{"formula": "Cs2ZnHfS4 (cesium zinc hafnium sulfide)", "sg": "Fddd", "xc": "r²SCAN+rVV10 shifted to the HSE06 gap", "refractive index at long wavelengths": 2.00, "electronic permittivity": 4.02, "refractive index at 589 nm": 2.07, "birefringence at long wavelengths": 0.103, "birefringence at 589 nm": 0.117, "Abbe number": 20}
{"formula": "Bi1 Cl2 I1", "sg": "C2/m", "xc": "r²SCAN+rVV10 shifted to the HSE06 gap", "refractive index at long wavelengths": 2.25, "electronic permittivity": 5.08, "refractive index at 589 nm": 2.40, "birefringence at long wavelengths": 0.264, "birefringence at 589 nm": 0.351, "Abbe number": 11}
{"formula": "Mg1 O6 Si1 Te1", "sg": "P-31c", "xc": "r²SCAN shifted to the HSE06 gap", "refractive index at long wavelengths": 1.80, "electronic permittivity": 3.25, "refractive index at 589 nm": 1.82, "birefringence at long wavelengths": 0.101, "birefringence at 589 nm": 0.107, "Abbe number": 57}
{"formula": "BaNbF6 (barium niobium fluoride)", "sg": "C2/m", "xc": "r²SCAN shifted to the HSE06 gap", "refractive index at long wavelengths": 1.57, "electronic permittivity": 2.47, "refractive index at 589 nm": 1.58, "birefringence at long wavelengths": 0.033, "birefringence at 589 nm": 0.033, "onset of direct absorption at 1 per μm [eV]": 5.94}
{"formula": "RbRh3S5 (rubidium rhodium sulfide)", "sg": "C2/m", "xc": "r²SCAN shifted to the HSE06 gap", "refractive index at long wavelengths": 3.47, "electronic permittivity": 12.1, "refractive index at 589 nm": 4.44, "birefringence at long wavelengths": 0.313, "birefringence at 589 nm": 0.922, "onset of direct absorption at 1 per μm [eV]": 1.56}
{"formula": "Cs2TlYF6", "sg": "Fm-3m", "xc": "r²SCAN shifted to the HSE06 gap + spin-orbit coupling", "refractive index at long wavelengths": 1.58, "electronic permittivity": 2.50, "refractive index at 589 nm": 1.60, "Abbe number": 43, "onset of direct absorption at 1 per μm [eV]": 5.82, "theoretical onset above band gap [eV]": 0.09}
{"formula": "M′-samarium orthotantalate", "xc": "r²SCAN shifted to the HSE06 gap", "refractive index at long wavelengths": 2.04, "electronic permittivity": 4.15, "refractive index at 589 nm": 2.07, "birefringence at long wavelengths": 0.119, "birefringence at 589 nm": 0.129, "Abbe number": 43}
{"formula": "BaFeCd2H8 (barium iron cadmium hydride)", "sg": "P-3m1", "xc": "r²SCAN shifted to the HSE06 gap", "refractive index at long wavelengths": 2.17, "electronic permittivity": 4.72, "refractive index at 589 nm": 2.25, "birefringence at long wavelengths": 0.002, "birefringence at 589 nm": 0.008, "Abbe number": 20}
{"formula": "Am1 C1 Na1 O5", "sg": "P6_3/mmc", "xc": "r²SCAN shifted to the HSE06 gap", "refractive index at long wavelengths": 1.83, "electronic permittivity": 3.36, "refractive index at 589 nm": 1.94, "birefringence at long wavelengths": 0.216, "birefringence at 589 nm": 0.158, "onset of direct absorption at 1 per μm [eV]": 2.55}
{"formula": "Ba4 O1 Se3", "sg": "Pmm2", "xc": "r²SCAN+rVV10 shifted to the HSE06 gap", "refractive index at long wavelengths": 2.15, "electronic permittivity": 4.63, "refractive index at 589 nm": 2.27, "birefringence at long wavelengths": 0.024, "birefringence at 589 nm": 0.022, "Abbe number": 12}
{"formula": "KFeGaF6 (potassium iron gallium fluoride)", "sg": "C2/c", "xc": "r²SCAN+U shifted to the HSE06 gap", "refractive index at long wavelengths": 1.41, "electronic permittivity": 2.00, "refractive index at 589 nm": 1.42, "birefringence at long wavelengths": 0.009, "birefringence at 589 nm": 0.009, "Abbe number": 79}
{"formula": "Cd1 Ce2 N2 Te2", "sg": "P4_2/nmc", "xc": "r²SCAN shifted to the HSE06 gap + spin-orbit coupling", "refractive index at long wavelengths": 3.35, "electronic permittivity": 11.2, "refractive index at 589 nm": 3.79, "birefringence at long wavelengths": 0.151, "birefringence at 589 nm": 0.073, "onset of direct absorption at 1 per μm [eV]": 1.12}
{"formula": "Ca1 Ga1 H1 Si1", "sg": "P3m1", "xc": "r²SCAN shifted to the HSE06 gap", "refractive index at long wavelengths": 3.53, "electronic permittivity": 12.5, "refractive index at 589 nm": 4.67, "birefringence at long wavelengths": 0.292, "birefringence at 589 nm": 0.508, "onset of direct absorption at 1 per μm [eV]": 1.83}
{"formula": "Li5Mn5O12 (lithium manganese oxide)", "sg": "C2/m", "xc": "r²SCAN+U shifted to the HSE06 gap", "refractive index at long wavelengths": 2.21, "electronic permittivity": 4.90, "refractive index at 589 nm": 2.39, "birefringence at long wavelengths": 0.345, "birefringence at 589 nm": 0.486, "onset of direct absorption at 1 per μm [eV]": 2.29}
{"formula": "Na3YI6 (sodium yttrium iodide)", "sg": "C2", "xc": "r²SCAN shifted to the HSE06 gap + spin-orbit coupling", "refractive index at long wavelengths": 1.92, "electronic permittivity": 3.68, "refractive index at 589 nm": 1.98, "birefringence at long wavelengths": 0.006, "birefringence at 589 nm": 0.008, "Abbe number": 20}
{"formula": "Br1 H2 La1", "sg": "R-3m", "xc": "r²SCAN+rVV10 shifted to the HSE06 gap", "refractive index at long wavelengths": 2.17, "electronic permittivity": 4.70, "refractive index at 589 nm": 2.27, "birefringence at long wavelengths": 0.092, "birefringence at 589 nm": 0.117, "Abbe number": 15}